{"formula": "palladium aluminum germanide Pd₇AlGe₂", "sg": "I4/mmm", "xc": "BEEF-vdW", "average volume per atom [Å3/atom]": 16}
{"formula": "Y₂Pt₆Al intermetallic", "sg": "C2/m", "xc": "MACE-MPA-0 (machine-learned potential)", "average volume per atom [Å3/atom]": 18}
{"formula": "magnesium titanium oxide Mg₆TiO₈", "sg": "Fm3̄m", "xc": "HSE06 hybrid DFT", "average volume per atom [Å3/atom]": 10}
{"formula": "C18H10Cl2Sb2", "sg": "P21/c", "xc": "rVV10", "average volume per atom [Å3/atom]": 13}
{"formula": "MgCdCo₂Ni₂In₂", "sg": "P4̄m2", "case": "P = 2 GPa", "xc": "SevenNet-l3i5 (machine-learned potential)", "average volume per atom [Å3/atom]": 15}
{"formula": "zirconium tantalum germanide Zr₄TaGe₃", "sg": "I4/mcm", "xc": "HSE06 hybrid DFT", "average volume per atom [Å3/atom]": 19}
{"formula": "HfFeCd4", "sg": "F-43m", "xc": "SevenNet-l3i5 (machine-learned potential)", "remark": "not the ground state", "average volume per atom [Å3/atom]": 20}
{"formula": "barium osmium iron oxide BaOsFeO₆", "sg": "P3̄1m", "xc": "DFT (PBEsol)", "average volume per atom [Å3/atom]": 14}
{"formula": "ThCr2Si2-type NpCo₂Si₂", "xc": "DFT (PBEsol)", "remark": "not the ground state", "average volume per atom [Å3/atom]": 14}
{"formula": "MnFeSn intermetallic", "sg": "Pnma", "case": "-3.6% biaxial strain parallel to (001)", "xc": "DFT (PBEsol)", "average volume per atom [Å3/atom]": 14}
{"formula": "indium titanium fluoride In₂TiF₆", "sg": "P3̄m1", "case": "ε_[11̄00] = +2.4%, uniaxial", "xc": "WC", "average volume per atom [Å3/atom]": 16}
{"formula": "hafnium titanium nickel antimonide HfTi₂Ni₄Sb₄", "sg": "Ama2", "xc": "PET-OMat-S (machine-learned potential)", "average volume per atom [Å3/atom]": 19}
{"formula": "SeO₂Cl₂", "sg": "Fdd2", "case": "P = 8 GPa", "xc": "HSE06+D3", "average volume per atom [Å3/atom]": 17}
{"formula": "rubidium potassium sodium antimonide RbKNaSb", "sg": "P6₃mc", "xc": "SevenNet-l3i5 (machine-learned potential)", "average volume per atom [Å3/atom]": 40}
{"formula": "strontium titanium cobalt oxide Sr₄TiCoO₈", "sg": "Cmmm", "case": "P = 8 GPa", "xc": "MACE-MPA-0 (machine-learned potential)", "average volume per atom [Å3/atom]": 13}
{"formula": "CoNiGa₂ intermetallic", "sg": "Pm", "xc": "TM", "average volume per atom [Å3/atom]": 12}